| crystal | space group | method | result |
|---|---|---|---|
| TaAlO4 | No. 13 | PBEsol | unit cell dimension a 4.530 angstrom; b lattice parameter 5.455 angstrom; length of lattice vector c 4.888 angstrom |
| BiAl3AsSb | No. 156 | r2SCAN | unit cell dimension a 4.292 angstrom; length of lattice vector c 10.54 angstrom; volumetric mass density 4.803 g/cm3; mean nearest-neighbour distance 2.586 angstrom; minimum distance between any two atoms 2.471 angstrom |